MnSe2 [No. 164], lattice fixed to that of MnS2
functional: PBEsol+SOC
total magnetic moment per atom: 0.83 μB/atom
measured: MnSe2 (P-3m1): saturation moment per atom = 1.3 μB (monolayer, film, approximate, MBE-grown on GaSe-seeded GaAs)

Ti3Si3Mo2Ru4 [No. 139]
functional: GGA-PBEsol
DOS within ~0.4 eV of E_F: 0.546 states/eV per atom
arithmetic mean of the Voigt and Reuss shear moduli: 103.0 GPa
polycrystalline Young's modulus (Hill): 271.2 GPa
maximum zone-centre vibrational frequency of the computational cell: 396.9 cm⁻¹
ΔE_mix vs. P4/mmm Ti3MoRu2 and P4/mmm Si3MoRu2: -138.0 meV per atom
polycrystalline Poisson's ratio ν (Hill average): 0.316

GaBP2 [No. 160], (0001) in-plane biaxial strain of +2%
functional: HSE
calculated minimum direct band gap: 1.878 eV

RbKMgO2 [No. 107]
functional: r²SCAN
ΔH_f: -1.48 eV per atom

La4PSbBi2 [No. 10]
functional: r²SCAN
ΔH_f: -1.46 eV per atom

W2VSe4Te2 [No. 156]
functional: r2SCAN+rVV10
total magnetic moment per atom: 0.11 μB/atom

Cs3RbAuI2Cl [No. 6]
functional: r²SCAN
ΔH_f: -1.56 eV per atom

AuSnIn2 [No. 6]
functional: GGA-PBEsol
K_0: 60 GPa